Simulation summary

Within r2SCAN+rVV10//rev-vdW-DF2, the reaction RuO(dmbd)* → RuO* + dmbd* on Ru(0001) (dmbd: 2,3-dimethylbutadiene) (remark: this method puts whole depositions too far uphill) is found to have a ΔE of reaction with adsorbates at infinite separation of -0.22 eV.

Within DFT-HSE06, Al-site Cr in ordered In0.75Al0.25As in No. 215 (ordered phase of the alloy) (remark: this method missed its lab check on levels) is found to have a no-phonon line energy for hole trapping by the defect in charge state -1 of 0.66 eV, a lattice relaxation energy for hole capture by the -1 charge state of 0.15 eV, a mean phonon energy ħω for hole capture at q = -1 of 19 meV, a Huang–Rhys factor (lower bound) for hole capture in the -1 charge state of 7.7, a classical barrier for nonradiative hole capture in charge state -1 of 0.44 eV and an emission peak energy for radiative hole capture in charge state -1 of 0.51 eV.

the gas-phase ion-pair formation e⁻ + PH(tBu) → PH⁻ + tBu⁺ + e⁻ was studied in PBE0-D3(BJ)//ωB97X-D3(BJ) (remark: not checked against measurements), where its 0 K thermochemical threshold energy equals 8.27 eV.

Within DFT-r2SCAN, an O atom (bonded to 2 Ga and 1 Zn; 2.82 Å from the defect) at an O vacancy (charge +2; the missing O was bonded to 1 Ga and 2 Zn; nearest metals Ga at 2.3 Å, Zn at 2.9 Å, Ga at 2.9 Å, Zn at 2.9 Å and Ga at 3.3 Å) in amorphous Ga-Zn oxide (Ga:Zn = 5:1) (remark: not checked against measurements; a learned potential made the glass; without the cell's charged background, about 0.2 eV higher per unit of positive charge; with the core hole its sign may differ) is found to have an O 1s binding energy shift in the initial-state approximation, relative to the O mean in the pristine film of 0.10 eV and an O 1s binding energy shift in the initial-state approximation, relative to the same atom without the defect of 0.37 eV.